Calculated properties

Ti3AlC (space group Cmcm), neutral Al interstitial, 30-atom cell, from the pure elements by MS-PBEl (remark: doubtful: it includes the strain energy of another functional's geometry) -> formation energy 3.12 eV
Na3N (space group Pm-3m), C substituting for N, 1 in 8 by revTPSS (remark: doubtful: it includes the strain energy of another functional's geometry) -> substitution energy 2.81 eV
BiLuO$_{3}$(100) slab (space group Pnma), 12.2 Å thick film by HSE06 -> electron affinity 2.75 eV
C$_{4}$Nb$_{4}$Ti (space group I4/m), neutral antisite Ti on the Nb sublattice, pure-element reservoirs, 36-atom supercell by PET-OMat-S (machine-learned potential) -> formation energy -0.65 eV